TASK predicts that HfZn2O4 (Imma) has a computed band gap of 3.70 eV.

HSE06 predicts that PbB2GeO6 (R-3) has an E_form of -2.00 eV per atom.

PBEsol gives Ti5NbCN5 (P3m1) a mean atomic volume of 9.6 Å3/atom.

r2SCAN predicts that Cu7Au (Fm-3m) has an EPC constant λ of 0.151 and a mean free path l_e of conduction electrons at room temperature of 31.09 nm.

PBEsol predicts that CdSc2 (Cmcm) (at the lattice parameters of Sc2Zn) has a lowest optical-branch frequency at the BZ center (negative for an imaginary mode) of 46.72 cm⁻¹.

HSE06 gives Ag3Sc2InSe6 (C2/m) an E_form of -0.98 eV per atom.

HISS predicts that TaNb3B4 (Cm) has a density of electronic states g(E) within roughly 0.2 eV on either side of the Fermi level of 0.201 states/eV per atom.

PET-OMat-S (machine-learned potential) gives Bi2FeBa3O9 (P-3m1) a lowest optical-branch frequency at the BZ center (negative for an imaginary mode) of 56.04 cm⁻¹.

optB88-vdW gives CuAu2SiTe4 (I-4) a density of electronic states g(E) within roughly 0.2 eV on either side of the Fermi level of 0.581 states/eV per atom.

r2SCAN gives La3HfSc2Ga6 (Cmmm) a mean atomic volume of 22.3 Å3/atom.

LDA predicts that SiSeS (I2_12_12_1) has a mean atomic volume of 22.5 Å3/atom.

PBEsol gives Fe4MgCaO6 (C2/m) a mass density of 5.269 g/cm^3, a ⟨d_NN⟩ of 2.075 Å, an a-axis lattice constant of 5.275 Å, a b of 9.214 Å, a unit-cell parameter c of 5.265 Å and a cell angle beta (conventional cell) of 109.0 deg.

LDA gives CuIn (P6_3/mmc) (remark: without LO-TO splitting) a highest phonon wavenumber at q = 0 (without LO–TO splitting) of 256 cm⁻¹.

HSE06 predicts that Zn3Ga2Se6 (R3) (+1% uniaxial strain along [0001]) has a computed band gap of 2.25 eV.

PBEsol predicts that Zn2SiO4 (I-42m) (+1% strain along the [001] axis, no transverse cell relaxation) has a computed E_g (direct) of 3.156 eV. Measurements on unstrained Zn2SiO4 (willemite, R-3) find a band gap of 5.4 eV.

AM05 predicts that TaSc2AsO8 (Cmmm) has a computed E_g (direct) of 1.246 eV.